First-principles data

When a (110)-oriented NiHf2C surface [Cmcm] (6.5-Å-thick slab) is calculated with HSE06 (remark: doubtful: it includes the strain energy of another functional's geometry), the specific surface energy is 2.69 J/m^2. When CaNa2GeBr6 [R3] is calculated with PBEsol, the calculated widest band gap in the vicinity of the Fermi level is 3.448 eV and the calculated E_gap (HOMO-LUMO) is 3.448 eV. We ran HSE06 on Zn4Au4La2MgLi [C2/m] and found that its volume per atom is 20.4 Å³ per atom. We ran HSE06 on a Ga_Co center (site 1 of 2) in Al4CuCo2Ru [P4/mmm] (substitution level 1/8) and found that its electronic DOS in a window of about ±0.4 eV centered on the Fermi energy is 0.260 states/eV per atom. We ran PBEsol on a Zn_Pt center in Ni2PtMn [I-4m2] (substitution level 1/8) and found that its a-axis length is 3.614 angstrom, its c is 7.306 angstrom, its ⟨d⟩ from the doped site to its 12 NNs is 2.542 angstrom and its change in cell volume per atom is -0.548 %. We ran r2SCAN on ScBaP [P4/nmm] and found that its a-axis length is 4.266 angstrom and its c is 10.65 angstrom. When an isolated sheet of ordered GaTe0.375Se0.625 [Cm] (1-layer) is calculated with HSE06+D3 (remark: doubtful), the E_vac − E_CBM is 3.71 eV. We ran BLYP on a C_N center (next to 3 Ga and 1 In) in Ga3InN2As2 [R3m] (substitution level 1/8) (remark: doubtful: it includes the strain energy of another functional's geometry) and found that its substitution energy is 0.74 eV. We ran r2SCAN on a Ca_Ba center in trigonal BaSi2 (5.56% Ca doping) and found that its a-axis length is 4.047 angstrom, its c is 5.359 angstrom, its ⟨d⟩ from the doped site to its 6 NNs is 3.211 angstrom and its change in cell volume per atom is -0.854 %. We ran SOGGA on the (010) surface of PtNiCu6 [C2/m] (3.6 Å film) (remark: doubtful) and found that its electronic DOS in a window of about ±0.2 eV centered on the Fermi energy is 0.561 states/eV per atom. When Ag substituting for Pt (site 1 of 4) in Sc2Pt9Ni [P4/mmm] (1 in 18) is calculated with PBEsol, the a-axis length is 3.923 angstrom, the c is 11.72 angstrom, the ⟨d⟩ from the doped site to its 12 NNs is 2.748 angstrom and the change in cell volume per atom is 0.459 %. When PbRaTeO6 [P312] is calculated with PBEsol, the VRH shear modulus G is 31.92 GPa, the VRH-averaged elastic modulus E is 84.39 GPa, the C11 is 159.1 GPa, the C12 is 87.58 GPa and the C13 is 45.10 GPa.